- gas-phase dissociative ionization e⁻ + TaPhF4 → TaF4 + Ph⁺ + 2 e⁻: PBE0-D3(BJ)//ωB97X-D3(BJ) (remark: not checked against measurements) reaction threshold energy from thermochemistry at 0 K 11.69 eV
- 3R-molybdenum disulphide [R3m, #160], As-for-Mo substitution (AsMo): DD-RSH-CAM (remark: a charge may not be stable; this method missed its lab check) charge-state transition level (-1/-2) referenced to the VBM 1.33 eV, charge-state transition level (-1/-2) under the CBM 0.05 eV
- the reaction HCOOH* + O* → HCOO* + OH* on Ru(0001): RPBE//rev-vdW-DF2 Ea relative to separately adsorbed reactants 0.45 eV
- cation–anion co-doped tetragonal Hf₀.₅Zr₀.₅O₂ (P42/nmc) with V on 6.25% of cation sites and N on 3.12% of anion sites, fully relaxed, single Hf₁₅Zr₁₅V₂O₆₂N₂ SQS: LDA (remark: the same calculation in r2SCAN+rVV10 missed its lab check) ΔE vs. Pca2_1 16.3 meV per formula unit